Calculated properties

Calculations on polar orthorhombic ZrO₂ (space group 29) with cation-site Cr at 6.25% and compensating O vacancies on 1.56% of the O sublattice (stress-free cell, one SQS of composition Zr₃₀Cr₂O₆₃, uniform +P to -P reversal, polar ↔ spacer layers) with DFT (r2SCAN) (remark: not checked against measurements) yield a switching barrier of 33.6 meV per formula unit, an energy of the reversed state relative to the start, with the dopants left in place of 17.7 meV per formula unit and a spontaneous polarization (half the charge switched along c) of 43.5 μC/cm². With DFT (LDA), we obtain for wz-AlN with a cation-site Gd concentration of 4.17% (fully relaxed, one Al₄₆Gd₂N₄₈ SQS, lowest unconstrained polarization switching pathway found for 48 f.u.) (remark: not checked against measurements) a switching barrier of 85.1 meV per formula unit. With DFT (LDA), we obtain for polar orthorhombic (Pca21) HfO2 with Lu on 3.12% of the cation sites and Nb on 3.12% of the cation sites (stress-free, one quasi-random Hf30LuNbO64 cell, uniform polarization reversal with oxygen crossing the cation planes, through Pbcm) (remark: not checked against measurements) a switching barrier of 159.1 meV per formula unit, an energy of the reversed state relative to the start, with the dopants left in place of 0.2 meV per formula unit and a spontaneous polarization (half the charge switched along c) of 67.2 μC/cm². With DFT-PBEsol, we obtain for polar orthorhombic Hf₀.₅Zr₀.₅O₂ (space group 29) with cation-site La at 6.25% and compensating O vacancies on 1.56% of the O sublattice ((111) film, +1% biaxial strain, Hf₁₅Zr₁₅La₂O₆₃ SQS cell, homogeneous polarization switching via Pbcm with O crossing the cation planes) (remark: not checked against measurements) a switching barrier of 141.9 meV per formula unit, an energy of the reversed state relative to the start, with the dopants left in place of 1.9 meV per formula unit and a spontaneous polarization (half the charge switched along c) of 67.1 μC/cm². Calculations on polar orthorhombic (Pca21) ZrO2 with Gd on 6.25% of the cation sites, Si on 3.12% of the cation sites and compensating vacancies on 1.56% of the O sites (stress-free, one quasi-random Zr29Gd2SiO63 cell, lowest unconstrained path found for polarization reversal in 32 formula units) with DFT-PBEsol (remark: not checked against measurements; its saddle is one of uniform reversal) yield a switching barrier of 31.2 meV per formula unit. Calculations on Gd–Ga co-doped polar o-phase ZrO₂ (Pca2_1) with Gd on 3.12% and Ga on 3.12% of cation sites, compensated by vacancies on 1.56% of O sites (stress-free cell, one SQS of composition Zr₃₀GdGaO₆₃, uniform +P to -P reversal, polar ↔ spacer layers) with r2SCAN+rVV10 (remark: not checked against measurements) yield a switching barrier of 28.2 meV per formula unit, an energy of the reversed state relative to the start, with the dopants left in place of 12.3 meV per formula unit and a spontaneous polarization (half the charge switched along c) of 47.2 μC/cm². Calculations on polar orthorhombic (Pca21) ZrO2 with Sc on 3.12% of the cation sites and Ta on 3.12% of the cation sites (stress-free, one quasi-random Zr30ScTaO64 cell, uniform polarization reversal with the polar and spacer layers swapping roles) with DFT-PBEsol (remark: not checked against measurements; another path to the same state is lower) yield a switching barrier of 99.6 meV per formula unit. Calculations on Ca- and Mo-codoped o-ZrO₂ (Pca2₁), Ca at 3.12% and Mo at 3.12% of the cation sublattice (stress-free cell, one SQS of composition Zr₃₀CaMoO₆₄, uniform +P to -P reversal, polar ↔ spacer layers) with HSE06 on r2SCAN+rVV10 geometries (remark: not checked against measurements) yield a switching barrier of 26.2 meV per formula unit.